Calculated properties

Sr₂Ir₄InSn₃ (P4̄m2); r2SCAN; 400–700 nm absorption cross section per volume of a sphere in water in the small-particle limit: 23 μm²/μm³; 700–1350 nm absorption cross section per volume of a sphere in water in the small-particle limit: 5.3 μm²/μm³
Mg₁₄ZnAlO₁₆ (Pmmm); r2SCAN; average net Bader charge per Mg atom: 1.74 e; average net Bader charge per Zn atom: 0.81 e; average net Bader charge per Al atom: 2.56 e; average net Bader charge per O atom: -1.74 e
HoCuP₂ (P4/nmm); r2SCAN; N(EF): 0.21 per eV per atom
La9InSn2 (P4/mmm); r2SCAN; zz component of the In electric-field-gradient tensor in its principal axis system: -0.34 ×10²¹ V/m²; asymmetry parameter of the electric field gradient at In: 0.00; magnitude of e²qQ/h at the In site: 6.35 MHz; frequency of the uppermost In NQR line: 1.06 MHz; zz component of the Sn electric-field-gradient tensor in its principal axis system: 0.18 ×10²¹ V/m²; asymmetry parameter of the electric field gradient at Sn: 0.00
C₇H₁₅ClN₂O (P2₁); r2SCAN+rVV10; electron effective mass along a direction 15° from [100]: 2.6 mₑ; electron m* at 15° relative to the a–b plane normal: 4.1 mₑ; effective electron mass in the b direction: 4.6 mₑ
ordered Hf₀.₂Zr₀.₈Ru (P4/mmm); r2SCAN; maximum ρλ over the transport axes: 21.1 ×10⁻¹⁶ Ω m²
HfMn₃B₂ (P6/mmm); r2SCAN; mean atomic volume: 11.2 Å3/atom
C₂₆H₂₆Cu₂N₈O₈ (P1̄); r2SCAN+rVV10; energy above hull (E_hull): 218 meV/atom; cohesive energy: 4.97 eV/atom; ρ: 1.70 g/cm3